Simulation summary

According to CAM-B3LYP, a Sn dopant on an Al site in strontium thioaluminate (space group #66) (site fraction 1/12) has a theoretical E_LUMO − E_HOMO of 3.604 eV, a net spin magnetization integrated over the cell of 1 Bohr magnetons and a largest local spin magnetic moment μ_spin of 0.204 Bohr magnetons.
According to BEEF-vdW, a Ca dopant on a La site (next to 8 Ge and 4 Pt) in La2PtGe3 (space group #25) (site fraction 1/8) has a N(E) within ~0.4 eV of E_F of 0.466 states/eV per atom.
At the HISS level, BaYPd2Ga2(11-20) (space group #164) (6.8 Å thick) shows a theoretical band gap E_g of 0.00 eV.
According to DFT-r2SCAN, InGaSbBi (space group I212121) has a density ρ of 6.374 g/cc, an average nearest-neighbor distance ⟨d_NN⟩ of 2.746 Å, a unit-cell edge length a of 6.439 Å, a lattice parameter b of 6.440 Å, a cell length c of 12.95 Å and a mean bond length at the In site for 4-fold coordination of 2.858 Å.